Calculated properties

PBE+D3(BJ) gives trigonal In₉Al₂GaSe₁₂ in P31m a heat of formation of -0.51 eV/atom. GGA-PBE gives orthorhombic InGaSc₆N₈ in Fmm2 a heat of formation of -1.33 eV/atom. r2SCAN+D3(BJ) gives BiSb3Se2Te4 in Pm (remark: doubtful: it includes the strain energy of another functional's geometry) a heat of formation of -0.20 eV/atom. GGA-PBEsol gives rhombohedral SnCdSeTe in R3m (remark: doubtful: it includes the strain energy of another functional's geometry) a heat of formation of -0.34 eV/atom. GGA-PBEsol predicts that FeAlF5 in Immm has a heat of formation of -2.76 eV/atom. MACE-MPA-0 (machine-learned potential) predicts that trigonal TaNbAsP in P3m1 has a heat of formation of -0.75 eV/atom. GGA-PBE predicts that hexagonal silver carbonate (Ag₂CO₃) in P6₃/mmc has a heat of formation of -0.65 eV/atom. In the lab, Ag2CO3 (monoclinic, P21/m) shows a formation enthalpy of -506 kJ/mol (298 K). MACE-MPA-0 (machine-learned potential) gives rhombohedral TiInO₃ in R3c a heat of formation of -2.32 eV/atom. PW91 predicts that monoclinic Ge₂Sn₃SiN₈ in Cm (remark: doubtful: it includes the strain energy of another functional's geometry) has a heat of formation of -0.01 eV/atom. PBE+D3(BJ) predicts that monoclinic HfTaSe₂Te₂ in Pm has a heat of formation of -0.79 eV/atom. MACE-MPA-0+D3(BJ) (machine-learned potential) predicts that a freestanding sheet of monoclinic In₂GaSe₂S in Cm (1-layer slab) has a heat of formation of -0.49 eV/atom. SevenNet-l3i5 (machine-learned potential) predicts that orthorhombic strontium stannate (SrSnO₃) in Imma has a heat of formation of -2.21 eV/atom. PET-OMAD-S+D3(BJ) (machine-learned potential) predicts that trigonal SnSSe in P3m1 has a heat of formation of -0.47 eV/atom. GGA-PBE gives orthorhombic Hf₂ZrTiO₈ in C222 a heat of formation of -3.41 eV/atom. SevenNet-l3i5 (machine-learned potential) gives cubic Eu₄Cl₅F₃ in P4̄3m a heat of formation of -2.83 eV/atom. rVV10 predicts that SnSb2Se2Te2 in R3m has a heat of formation of -0.22 eV/atom.